First-principles data

We ran r²SCAN+rVV10 on CF adsorbed on hydroxylated m-ZrO2(-111), 4.5 bridging OH nm⁻² (adsorbed as the whole molecule, 0.75 per square nanometre) (remark: not checked against measurements; at best metastable, as a reacted form is lower in r2SCAN+rVV10; a bond of the surface opens) and found that its E_slab+ads − E_slab − E_ads,free is -1.95 eV.
When an O atom (bonded to 2 In and 1 Ga; 3.64 Å from the defect) at interstitial H (charge -1; as a hydroxyl; nearest metals Zn at 2.5 Å, In at 2.6 Å, In at 2.6 Å, Ga at 2.7 Å and Zn at 2.9 Å) in amorphous oxide with a metal composition of In:Ga:Zn = 5:1:6 is calculated with LAK on r²SCAN geometries (remark: such values missed their lab check; a learned potential made the glass; it may ionize in a larger cell; metals trap two of the electrons, and in HSE06 such forms are almost never as stable as charge +1), the ¹⁷O QCC (C_Q) is 4.31 MHz.
We ran ωB97X-D3(BJ) on gaseous Cu(OH)2⁻ (singlet, anion of: dihydroxocopper) and found that its net Hirshfeld charge on the Cu atom is 0.08 e and its partial charge per OH ligand by Hirshfeld partitioning is -0.54 e.
When the reaction SnH3* → SnH* + H2(g) (elimination from an adsorbed fragment; the group's H leaves with one of its own H atoms) at the two atoms of one dimer (Ge-SnH3 and Ge-H) on H/Si(001)-(2×1), H-covered everywhere but the reaction site (A = 2.36 nm² per surface cell) is calculated with ωB97M-V//r²SCAN+rVV10 with a CCSD(T) cluster correction (remark: not checked against measurements; the surface rearranged as it relaxed), the reaction energy with products at infinite separation is 0.67 eV, the ΔE_rxn (adsorbed products, before desorption) is 0.54 eV and the desorption energy of the gas-phase product is 0.14 eV.
We ran HSE06 on a Ru interstitial defect (Ru_i) in Si (charge -1, spin 1/2, about D2d symmetry, nucleus: Si with 4 Si at 2.35 to 2.36 Å, 4.48 Å from the atom with the most spin, mean of 4 alike) (remark: the isotropic part lacks core polarization) and found that its smallest-magnitude principal value of the ²⁹Si hyperfine tensor is 3.13 MHz, its intermediate-magnitude principal value of the ²⁹Si hyperfine tensor is 4.47 MHz and its largest-magnitude principal value of the ²⁹Si hyperfine tensor is 4.48 MHz.
When the gas-phase dissociation Ge(vinyl)2⁺ → Ge(vinyl)⁺ + C2H3 is calculated with ωB97M-V//ωB97X-D3(BJ) (remark: not checked against measurements), the D(0 K) is 2.11 eV.
When Hf0.5Zr0.5O2 in the tetragonal P42/nmc structure with Sr replacing 3.12% of the cations, charge-balanced by vacancies on 1.56% of the O sites (0% biaxial strain relative to the polar phase's (111) plane, lowest-energy orientation for this phase, one Zr16Hf15SrO63 SQS cell) is calculated with r²SCAN (remark: not checked against measurements; the tetragonal cell is distorted, and is tetragonal only on average), the min(apc, bpc, cpc) is 5.101 Å, the intermediate pseudocubic lattice constant is 5.105 Å and the max(apc, bpc, cpc) is 5.225 Å.
When the reaction MoCp2* → Mo(cyclo[CCHCHCHCH])(Cp)* + H* on Si-terminated Mo3Si(110) is calculated with harmonic transition-state theory on rev-vdW-DF2 (remark: this method missed its lab check on barriers), the lg(k_fwd/s⁻¹) at 200 °C is 10.1, the lg(k_fwd/s⁻¹) at 300 °C is 10.7, the lg(k_fwd/s⁻¹) at 400 °C is 11.2 and the log10 kb (s⁻¹ per site, unit coverages) at 300 °C is 3.3.
When the gas-phase dissociative ionization e⁻ + WCp2H → WCp2 + H⁺ + 2 e⁻ is calculated with r²SCAN-D4//ωB97X-D3(BJ) (remark: not checked against measurements), the thermochemical threshold at 0 K is 16.63 eV.
When the reaction N-H* + RuCp2 → N-Ru(C5H5)* + CpH (RuCp2 = bis(cyclopentadienyl)ruthenium) on a-Si3N4 with an areal density of 4.3 per nm² for NH2 and 4.3 per nm² for NH (A = 1.16 nm² per cell) is calculated with optB88-vdW//r²SCAN+rVV10 (remark: r2SCAN+rVV10 missed its lab check on barriers; its edge-sharing tetrahedra may be unusually reactive; one patch of a glass that a learned potential made; the slab has a lower form), the activation energy Ea referenced to the adsorbed state is 2.37 eV and the ΔE‡ relative to the separated reactants is 1.47 eV.
When HfO2 in the tetragonal P42/nmc structure with Gd replacing 12.5% of the cations, charge-balanced by vacancies on 3.12% of the O sites (-2% biaxial strain relative to the polar phase's (001) plane, lowest-energy orientation for this phase, one Hf28Gd4O62 SQS cell) is calculated with HSE06 on r²SCAN+rVV10 geometries (remark: not checked against measurements; the tetragonal cell is distorted, and is tetragonal only on average; 4f levels left out), the calculated VBM–CBM gap (counting any defect levels) is 5.95 eV.
When the reaction cyclo[CH2CH2CH2CH2CH2]* → cyclo[CH2CH2CH2CH2CH]* + H* on Si-terminated TiSi(210) (axes b < c < a) is calculated with harmonic transition-state theory on r²SCAN+rVV10//rev-vdW-DF2 (remark: the same calculation in rev-vdW-DF2 missed its lab check on barriers), the lg(k_fwd/s⁻¹) at 200 °C is 2.3, the lg(k_fwd/s⁻¹) at 300 °C is 3.9, the lg(k_fwd/s⁻¹) at 400 °C is 5.0, the log10 kb (s⁻¹ per site, unit coverages) at 300 °C is 7.7 and the log10 of the reactive sticking coefficient at 300 °C is -7.4.
We ran LDA on anion-substituted WZ Al0.67Sc0.33N ([P] = 8.33% of anions) (single-domain, fully relaxed Al32Sc16P4N44 supercell, one special quasi-random structure) (remark: not checked against measurements) and found that its e33 piezoelectric coefficient is 2.09 C/m2, its e31 piezoelectric coefficient is -0.66 C/m2, its e15 piezoelectric coefficient is -0.25 C/m2 and its e31,f piezoelectric coefficient of a substrate-clamped film is -1.78 C/m2.
When the gas-phase reaction AsH2(SiH3) → AsH + SiH4 is calculated with ωB97M(2)//PBE0-D3(BJ) (remark: not checked against measurements), the enthalpy change of the reaction at 298 K is 181.4 kJ/mol.
We ran r²SCAN on the Σ5 (310)[001] symmetric tilt grain boundary in rutile TiO2 (remark: not checked against measurements; may depend on the cell's size) and found that its work of separation into two free surfaces is 0.87 J m⁻².
We ran ωB97M-V without VV10//ωB97X-D3(BJ) on gaseous N2O (name: nitrous oxide) and found that its magnitude of the dipole moment is 0.18 D and its average static electronic dipole polarizability is 2.88 Å^3.
We ran ωB97M-V/C-PCM//B3LYP-D4 on the Si-Si bond-breaking attack of OH⁻(aq) on the Si(SiH3)2(OH)-SiH3 cluster model of silicon (1 further explicit water, etchant at 1 mol/L, associative path) (remark: this method missed its lab check; with so few waters the separated reactants lie too high, so the etchant seems too reactive) and found that its relative Gibbs energy of the pre-reactive complex (25 °C, separated reactants as zero) is -50.9 kJ/mol, its Gibbs free energy of the first transition state (Si-O bond formation and H transfer) relative to the separated reactants at 25 °C is 5.0 kJ/mol, its G_rel of the 1st intermediate (adduct, T = 25 °C, referenced to separated reactants) is -37.2 kJ/mol, its Gibbs energy change from the separated reactants to transition state 2 (Si–Si bond scission) at 25 °C is -23.4 kJ/mol, its Gibbs free energy of the second intermediate (bond cleaved, new group on the central atom) relative to the separated reactants at 25 °C is -47.2 kJ/mol and its free energy of the H-transfer transition state TS3 relative to the isolated reactants at 25 °C is -31.9 kJ/mol.
When an Al atom (bonded to C, and to O of the surface) of intact adsorbed AlMe on α-cristobalite SiO2(101) surface with 4.9 single silanol groups per nm² (coverage 0.61 × 10¹⁴ cm⁻²) is calculated with PBEsol ΔSCF on r²SCAN+rVV10 geometries (remark: not checked against measurements), the core-level Al 2p3/2 binding-energy shift (relative to Al bonded to C in gaseous AlMe) is -2.29 eV.
When Ta(HBr)(NH)Br4_ad on N-term. ε-TaN(10-11) is calculated with rev-vdW-DF2 (remark: some starts fell apart, so it may be short-lived), the shortest bond from adsorbate Ta to surface Ta is 3.52 Å, the d_min(Br–Ta), adsorbate Br to surface Ta is 2.73 Å, the d_min(N–Ta), adsorbate N to surface Ta is 2.19 Å, the maximum Ta-Br bond length within the adsorbate is 3.03 Å, the internal Br-H bond length of the adsorbate is 1.44 Å and the internal Ta-N bond length of the adsorbate is 1.94 Å.
We ran r²SCAN on interstitial F next to interstitial H in diamond-cubic Ge (space group Fd-3m) (at the measured lattice, charge 0) (remark: such values missed their lab check; one k-point can split like atoms by about 0.3 eV) and found that its Ge 2p XPS binding energy shift from the pristine host (initial-state approximation, one atom 0.0 Å away from the defect center) is 0.19 eV, its initial-state Ge 2p core-level binding-energy shift relative to the perfect crystal, averaged over 3 atoms 2.4 Å from the defect center is -0.09 eV, its Ge 2p XPS binding energy shift from the pristine host (initial-state approximation, one atom 3.4 Å away from the defect center) is 0.03 eV, its initial-state Ge 2p core-level binding-energy shift relative to the perfect crystal, averaged over 3 atoms 3.6 Å from the defect center is -0.08 eV, its initial-state Ge 2p core-level binding-energy shift relative to the perfect crystal, averaged over 3 atoms 4.2 Å from the defect center is -0.10 eV and its initial-state Ge 2p core-level binding-energy shift relative to the perfect crystal, averaged over 3 atoms 4.6 Å from the defect center is 0.05 eV.
We ran optB88-vdW//rev-vdW-DF2 on the reaction Ru(tmm)(CO)3* → Ru(CO)3* + tmm* on Ru(0001) precovered with 3.8 NH per nm² (1.59 nm² cell, tmm: trimethylenemethane) (remark: the same calculation in rev-vdW-DF2 missed its lab check on clean surfaces' barriers; an adsorbed state may be short-lived; the barrier may be too high, as the path starts above the reactants' lowest state; DFT didn't follow the whole path) and found that its transition-state energy relative to the adsorbed reactant is 0.84 eV.
When the gas-phase reaction Ga(tBu)3 + NH3 → Ga(tBu)2(NH2) + isobutane is calculated with PBE0-D3(BJ), the size of the imaginary frequency along the reaction coordinate at the transition state is 1511 cm^-1, the interatomic distance between nitrogen and hydrogen in the transition state, for the bond that breaks is 1.320 Å, the interatomic distance between gallium and carbon in the transition state, for the bond that breaks is 2.388 Å, the TS C-H bond distance (bond being made) is 1.433 Å and the TS Ga-N bond distance (bond being made) is 2.001 Å.
We ran HSE06 (relaxed in HSE06) on V_O in amorphous Ga-Zn-O (Ga:Zn = 1:1 at. ratio) (simulation cell of 162 atoms, sample ID 2) (remark: a learned potential made the glass; not checked against measurements; the RPA puts such levels lower in energy) and found that its +2/0 transition level depth below the conduction band edge, from the global-minimum site of each charge state is -0.15 eV.
When the isolated neutral Mn–Ag diatomic system (lowest-energy state found, ratio of the interatomic potential to the unscreened nuclear repulsion) is calculated with scalar-relativistic r²SCAN (remark: not checked against measurements), the screening function Φ(R = 2 Å) is 2.47e-05, the screening function Φ(R = 2.2 Å) is -0.000120 and the screening function Φ(R = 2.4 Å) is -0.000186.